DFT results

We ran RPBE//rev-vdW-DF2 on the reaction NH3* → NH2* + H* on Ru(0001) precovered with 1.3 PhEt per nm² (1.59 nm² cell, PhEt: ethylbenzene) (remark: the clean surface's cell may differ in width) and found that its ETS(covered) − ETS(clean), both relative to the gas phase is 0.52 eV.
We ran DFT-PBEsol on the Σ53 (6-41)[11-2] symmetric tilt grain boundary in fcc Al (remark: the same calculation in r2SCAN missed its lab check) and found that its excess energy of the grain boundary per unit area is 0.506 J/m2.
We ran r2SCAN-D4/SMD//B3LYP-D4 with no outer waters on the reaction [Ru(H2O)6]³⁺ + C6H5O⁻ ⇌ [Ru(C6H5O)(H2O)5]²⁺ + H2O in aqueous solution (ligand, in any protonation state: phenolate) (remark: the same calculation in ωB97M-V/SMD missed its lab check; the method's mean absolute error on like measurements is 8.8 log units) and found that its log10 of the association constant at 25 °C is 23.0.
When Ag1 Te3 (space group Im-3m, #229) (r²SCAN geometry) is calculated with r2SCAN+SOC (remark: without dispersion, so weakly bound layers or chains may lie too far apart; the lattice has imaginary phonons at 295 K in one or more functionals), the ballistic conductance per unit area across the (001) plane is 0.411 ×10¹⁵ S/m², the ballistic conductance per unit area across the (110) plane is 0.502 ×10¹⁵ S/m² and the ballistic conductance per unit area across the (111) plane is 0.555 ×10¹⁵ S/m².